First-principles data

compound & symmetry & system & method & remark & result \\
\hline
WN (tungsten mononitride) & Pm-3m & Be interstitial (Be_i) & r2SCAN & - & Be Bader charge 1.76 e; Be site moment, m(Be) 0 μ_B; V_rel 3.4 Å^3; minimum Be-N distance 1.94 Å \\
reactant adduct in the vapor-phase ligand-exchange step GaH2F + BH3 → GaH3 + BH2F & - & singlet spin state & ωB97M-V//ωB97X-D3(BJ) & not checked against measurements & H − H(separated reactants) at 298 K -119.9 kJ/mol \\
one Co adatom on strained Cu(110) (εxx = εyy = +1.5%) & - & - & transition-state theory on RPBE with r2SCAN+rVV10's prefactor & not checked against measurements; the adatom is metastable, as it's lower once it enters or rearranges the surface & single-path hopping rate in the second most favourable direction at 25 °C 9.4e-10 s⁻¹; single-path hopping rate in the second most favourable direction at 100 °C 2e-05 s⁻¹; single-path hopping rate in the second most favourable direction at 250 °C 1.8 s⁻¹; single-path hopping rate in the second most favourable direction at 400 °C 980 s⁻¹ \\
zincite (zinc monoxide) & - & Pt dopant on a Zn site (Pt_Zn), charge -1, spin 1/2, about Cs symmetry, nucleus: Zn with 4 O at 1.96 to 1.97 Å, 5.02 Å from the atom with the most spin & DD-PBE0 on HSE06 geometries & the isotropic part lacks core polarization & a_iso(⁶⁷Zn) 6.63 MHz; ⁶⁷Zn dipolar hyperfine coupling T (A∥ = a_iso + 2T) 0.52 MHz \\
reaction Al(CH3)2Cl* → Al(CH3)2* + Cl* on Al-terminated θ-CuAl2(001) precovered with 2.2 hfac per nm² & - & 1.83 nm² cell, hfac: hexafluoroacetylacetonate & optB88-vdW//rev-vdW-DF2 & the same calculation in rev-vdW-DF2 missed its lab check on clean surfaces' barriers; the layer has a lower arrangement that the search missed; the surface itself rearranges; counts from the reactant's rearranged layer; the top may be too high, as its layer is in a higher form than the reactant's; the search may have missed a lower arrangement of the layer; it binds differently on the clean surface; the clean surface's cell may differ in width & change in transition-state energy from the clean surface, with both energies relative to the gas 0.40 eV \\
first transition state for cleavage of the Si-N bond in the silicon nitride cluster model SiF3-NHSiH3 by aqueous HF2⁻ & - & 2 further explicit waters, etchant at 1 mol/L, associative path; at this point: Si-F forms and H transfer & ωB97M-V/SMD//B3LYP-D4 & - & Wiberg index of the scissile Si–N bond to the leaving group 0.86; IAO partial charge of the central Si 2.05 e; charge of the departing N atom in the intrinsic atomic orbital basis -1.21 e; Wiberg bond index of the forming Si–F bond 0.08 \\
the reactant complex of the gas-phase protolysis Ni(OH)Cl + H2O → Ni(OH)2 + HCl & - & triplet & ωB97X-D3(BJ) & - & r(H–Cl) for the bond made in the reaction 3.53 Å; hydrogen-chlorine bond order from Mayer analysis for the bond that the reaction forms 0.00 \\
Hf(HF)(NH)F2* dissociation into Hf(NH)F2* and HF* on the Hf/N-terminated HfN(100) surface & - & - & harmonic transition-state theory on optB88-vdW//rev-vdW-DF2 & the same calculation in rev-vdW-DF2 missed its lab check on barriers; freeing the products takes more than this barrier; no saddle, as the path falls straight to the products; a reactant or product has no intact minimum & decadic logarithm of the forward rate coefficient in s⁻¹ at 200 °C 13.0; decadic logarithm of the forward rate coefficient in s⁻¹ at 300 °C 13.1; decadic logarithm of the forward rate coefficient in s⁻¹ at 400 °C 13.1 \\